Computed values

Formula  Symmetry  Functional  Shear modulus μ [GPa]  Young's modulus (Y) [GPa]
Au1 Ge1 Te1  Pmn2_1  r2SCAN+rVV10  15  40